First-principles data

crystal & symmetry & theory & bulk modulus [GPa] \\
\hline
CsSrCO3F & P-6m2 & DFT (PBEsol) & 47 \\
InGa2TeSSe & Cm & MACE-MPA-0+D3(BJ) (machine-learned potential) & 27 \\
Au6Ag & P4/mmm & DFT (PBEsol) & 146 \\
MoRuNi2 & I-4m2 & hybrid DFT (HSE06) & 282 \\
Ba4Mg4CuAg3 & I4mm & DFT (PBEsol) & 23 \\
KRbSrZn2Se4 & Cm & DFT (PBEsol) & 23 \\
MgPdAu6 & I4/mmm & PET-OMat-S (machine-learned potential) & 124 \\
Cd3Zn2SeS3Te & Cm & DFT (PBEsol) & 58 \\